[LDA] ordered Ga0.75Al0.25As0.25Sb0.75 (Pmm2): bulk modulus B = 60 GPa
[r2SCAN+SOC] IrRu2Ti3 (P4/mmm): DOS within ~0.2 eV of E_F = 0.557 states/eV per atom
[SevenNet-0 (machine-learned potential)] Co2NbPt (Fm-3m): atomic volume = 13.7 Å^3/atom
[r2SCAN+D4] Hg2MgS6Zn3 (P3m1): calculated smallest direct gap = 1.257 eV